gas-phase reaction LaCp2(NEt2) → LaCp2 + NEt2
functional: a collision-limit estimate on CCSD(T)//PBE0-D3(BJ)
remark: not checked against measurements; a large T1 diagnostic
upper-bound log10 k(p→∞) at 200 °C, with k in s⁻¹: -18.4
upper-bound log10 k(p→∞) at 300 °C, with k in s⁻¹: -11.6
upper-bound log10 k(p→∞) at 400 °C, with k in s⁻¹: -6.8